compound  symmetry  case  theory  remark  result
zinc-blende GaAs  F-43m  interstitial Fe, charge +2, spin 2, about C3v symmetry, nucleus: As with 4 Ga at 2.51 to 2.52 Å and 1 Fe at 2.61 Å, 2.61 Å from the atom with the most spin  PBEsol on HSE06 geometries  -  Voronoi spin population of the atom 0.084 electrons
amorphous HfO₂ with 6.7 OH/nm²  -  band of the Hf-Cl stretch of Cl bonded to Hf (mixed with the antisymmetric Hf-O stretch of OH bonded to two Hf; the higher in wavenumber of 2 such; one mode per cell) at the reacting site after the step O-HfCl3* + H2O → O-HfCl2(OH)* + HCl (earlier: HfCl4 binds at O-H and loses Cl as HCl), 1.2 nm² surface cell  r2SCAN+rVV10  such values missed their lab check in r2SCAN+rVV10; one small patch, and a learned potential made the glass; the product may have lower forms; less sure, as it couples to atoms that were held  ω_harm 355 cm-1